Computed values

YNiB2 in Amm2, at 2 GPa | r2SCAN meta-GGA | longest distance from Y to its first shell of neighbours 3.124 Å | change in volume -1.473 %
Cs2ThCl4Br2 in C2/m | HSE06 hybrid DFT | theoretical band gap 5.9 eV
Ga2TaBiO8 in Cmmm, fixed Ga2TaSbO8 cell | r2SCAN meta-GGA | lowest optical phonon at the zone centre (negative if imaginary) 37.15 cm⁻¹
Li3ScAs2 in P-3m1 | HSE06 hybrid DFT (remark: doubtful) | theoretical smallest direct gap 1.356 eV